DFT results

We ran r2SCAN on Si substituting for Ga (site 3 of 3) in La2IrPt3Ga4 in C222 (1 in 12) and found that its substitution energy is -0.74 eV.

When the point defect Nb_V in Cu3Au-type Ir3V (1 in 8) is calculated with OFR2 (remark: doubtful: it includes the strain energy of another functional's geometry), the substitution energy is -0.39 eV.

When the point defect Bi_Te in a sheet of O7SeTe2 (1 in 8) is calculated with r2SCAN, the substitution energy is 0.53 eV.

We ran MACE-MPA-0 (machine-learned potential) on vanadium on the chromium site (12-fold site) in C6Cr23 in #225 (1 in 23) and found that its substitution energy is -0.23 eV.

When the point defect Ge_P in CrVO4-type aluminum orthophosphate (1 in 8) is calculated with optB88-vdW (remark: doubtful: it includes the strain energy of another functional's geometry), the substitution energy is 4.43 eV.

We ran rMS-RPBEl on the point defect Na_Ta in L12 Rh3Ta in #221 (1 in 8) (remark: doubtful: it includes the strain energy of another functional's geometry) and found that its substitution energy is 4.19 eV.

When the point defect Zr_Ti in TeTi2 in #139 (1 in 18) is calculated with PET-OMat-S (machine-learned potential), the substitution energy is 0.07 eV.

When the point defect Hg_Zn in wurtzite zinc telluride in #186 (1 in 18) is calculated with PET-OMAD-S (machine-learned potential), the substitution energy is 0.62 eV.

When Cd substituting for Pd (site 2 of 2) in D022 TaPd3 in I4/mmm (1 in 27) is calculated with PET-OMAD-S (machine-learned potential), the substitution energy is 1.27 eV.

We ran HSE06 on Zr substituting for Ti in CaTiSb2 in R-3m (1 in 7) and found that its substitution energy is -0.65 eV.

We ran r2SCAN+SOC on the point defect Sb_Te in Mo2ReS5Te in #8 (1 in 4) (remark: doubtful: it includes the strain energy of another functional's geometry) and found that its substitution energy is -0.23 eV.

When the point defect Li_Cu in Al4CuTi in #139 (1 in 4) is calculated with PET-OMat-S (machine-learned potential), the substitution energy is 0.36 eV.

We ran PBEsol on the point defect O_N in C4Hf3N2Zr3 in #164 (1 in 6) and found that its substitution energy is -1.71 eV.

When the point defect S_Se in a sheet of ClSbSe (1 in 10) is calculated with PET-OMat-S (machine-learned potential), the substitution energy is 0.00 eV.

We ran HSE06 on the point defect Sb_Cd (next to 3 S and 1 Te) in Cd2S3Te3Zn4 in #156 (1 in 8) and found that its substitution energy is 2.81 eV.

When Ag substituting for Pd in La2Pd2In in P4/mbm (1 in 12) is calculated with HSE06, the substitution energy is 1.37 eV.